DFT results

YPdGe (Imm2) by r²SCAN => mean Bader charge (Y) 1.73 e, mean Bader charge (Pd) -1.05 e, mean Bader charge (Ge) -0.69 e
TlSb(SO4)2 (P-3) by r²SCAN => mean Bader charge (Tl) 0.89 e, mean Bader charge (Sb) 2.21 e, mean Bader charge (S) 4.05 e, mean Bader charge (O) -1.40 e
Zr5Co (Cm) by r²SCAN => mean Bader charge (Zr) 0.34 e, mean Bader charge (Co) -1.72 e
Sc6Pt13In4 intermetallic (Im-3m) by r²SCAN => mean Bader charge (Sc) 1.69 e, mean Bader charge (Pt) -0.96 e, mean Bader charge (In) 0.58 e
KBe2(BO3)F2 (R32) by r²SCAN => mean Bader charge (K) 0.91 e, mean Bader charge (Be) 1.77 e, mean Bader charge (B) 2.43 e, mean Bader charge (O) -1.69 e, mean Bader charge (F) -0.90 e
C4H12AgNS5 (Cc) by r²SCAN+rVV10 => mean Bader charge (Ag) 0.41 e, mean Bader charge (C) 0.22 e, mean Bader charge (N) -1.06 e, mean Bader charge (H) 0.08 e, mean Bader charge (S) -0.24 e
FrBiS2O8 (R-3) by r²SCAN => mean Bader charge (Fr) 0.95 e, mean Bader charge (Bi) 2.21 e, mean Bader charge (S) 4.06 e, mean Bader charge (O) -1.41 e
C10H13N3O7 (P21) by r²SCAN+rVV10 => mean Bader charge (C) 0.26 e, mean Bader charge (H) 0.18 e, mean Bader charge (O) -0.73 e, mean Bader charge (N) 0.03 e
V3Fe (P4/mmm) by r²SCAN => mean Bader charge (V) 0.30 e, mean Bader charge (Fe) -0.91 e
TiFe6Al6 intermetallic (Immm) by r²SCAN => mean Bader charge (Ti) 1.27 e, mean Bader charge (Fe) -1.41 e, mean Bader charge (Al) 1.20 e
RbH2SeI (Pmma) by r²SCAN+rVV10 => mean Bader charge (Rb) 0.84 e, mean Bader charge (H) -0.05 e, mean Bader charge (Se) 0.00 e, mean Bader charge (I) -0.73 e
Y2PdCu3Al4 intermetallic (P-4m2) by r²SCAN => mean Bader charge (Y) 1.70 e, mean Bader charge (Pd) -2.05 e, mean Bader charge (Cu) -2.01 e, mean Bader charge (Al) 1.17 e
Al2FeCa2Si3O13 (P21/m) by r²SCAN+U => mean Bader charge (Ca) 1.65 e, mean Bader charge (Fe) 1.97 e, mean Bader charge (Al) 2.60 e, mean Bader charge (Si) 3.32 e, mean Bader charge (O) -1.57 e
strontium hafnium technetium oxide (Sr2HfTcO6) (Fm-3m) by r²SCAN => mean Bader charge (Sr) 1.64 e, mean Bader charge (Hf) 2.65 e, mean Bader charge (Tc) 2.15 e, mean Bader charge (O) -1.35 e
calcium titanium vanadium oxide (CaTiVO5) (C2/c) by r²SCAN+U => mean Bader charge (Ca) 1.64 e, mean Bader charge (Ti) 2.41 e, mean Bader charge (V) 2.12 e, mean Bader charge (O) -1.23 e
Ba3Ag2In4 intermetallic (C2/m) by r²SCAN => mean Bader charge (Ba) 1.21 e, mean Bader charge (Ag) -0.71 e, mean Bader charge (In) -0.55 e
sodium scandium gallium iodide (NaScGa2I6) (R3) by r²SCAN+rVV10 => mean Bader charge (Na) 0.87 e, mean Bader charge (Sc) 1.80 e, mean Bader charge (Ga) 0.57 e, mean Bader charge (I) -0.64 e
barium silver aluminum silicide (Ba2AgAl4Si3) (P-4m2) by r²SCAN => mean Bader charge (Ba) 1.18 e, mean Bader charge (Ag) -1.32 e, mean Bader charge (Al) 1.26 e, mean Bader charge (Si) -2.03 e
gold hafnium telluride (Au2HfTe3) (C2/m) by r²SCAN+rVV10 => mean Bader charge (Au) -0.36 e, mean Bader charge (Hf) 1.82 e, mean Bader charge (Te) -0.37 e
lanthanum palladium zinc phosphide (La2Pd4ZnP3) (P-4m2) by r²SCAN => mean Bader charge (La) 1.63 e, mean Bader charge (Pd) -0.43 e, mean Bader charge (Zn) 0.29 e, mean Bader charge (P) -0.60 e
RuRh2Pt intermetallic (I-4m2) by r²SCAN => mean Bader charge (Ru) 0.31 e, mean Bader charge (Rh) 0.03 e, mean Bader charge (Pt) -0.37 e
CuNi3S8 (R-3) by r²SCAN => mean Bader charge (Cu) 0.67 e, mean Bader charge (Ni) 0.80 e, mean Bader charge (S) -0.38 e
Pd5PtSn4 intermetallic (Immm) by r²SCAN => mean Bader charge (Pd) -0.39 e, mean Bader charge (Pt) -1.06 e, mean Bader charge (Sn) 0.76 e
Ba3ZrRu2O9 (P63/mmc) by r²SCAN => mean Bader charge (Ba) 1.61 e, mean Bader charge (Zr) 2.59 e, mean Bader charge (Ru) 1.75 e, mean Bader charge (O) -1.21 e
LaCaO2I (P21/m) by r²SCAN+rVV10 => mean Bader charge (Ca) 1.56 e, mean Bader charge (La) 2.02 e, mean Bader charge (O) -1.40 e, mean Bader charge (I) -0.79 e
MnHC2O3 (P21/c) by r²SCAN => mean Bader charge (Mn) 1.58 e, mean Bader charge (H) 0.62 e, mean Bader charge (C) 0.87 e, mean Bader charge (O) -1.31 e
ZrCoGe (Pnma) by r²SCAN => mean Bader charge (Zr) 1.53 e, mean Bader charge (Co) -0.51 e, mean Bader charge (Ge) -1.02 e
ReTl2Cl5F (I4mm) by r²SCAN+rVV10 => mean Bader charge (Tl) 0.81 e, mean Bader charge (Re) 1.94 e, mean Bader charge (Cl) -0.57 e, mean Bader charge (F) -0.69 e
Sn3SeS3 (Cmcm) by r²SCAN+rVV10 => mean Bader charge (Sn) 1.21 e, mean Bader charge (Se) -0.73 e, mean Bader charge (S) -0.96 e
strontium scandium neptunium sulfide (Sr2ScNpS6) (P21/c) by r²SCAN => mean Bader charge (Sr) 1.57 e, mean Bader charge (Sc) 1.88 e, mean Bader charge (Np) 2.05 e, mean Bader charge (S) -1.18 e
Y3NiRh2In3 intermetallic (P-62m) by r²SCAN => mean Bader charge (Y) 1.65 e, mean Bader charge (Ni) -0.91 e, mean Bader charge (Rh) -1.65 e, mean Bader charge (In) -0.25 e
ordered SrTe0.75S0.25 (P2/c) by r²SCAN+rVV10 => mean Bader charge (Sr) 1.49 e, mean Bader charge (Te) -1.47 e, mean Bader charge (S) -1.56 e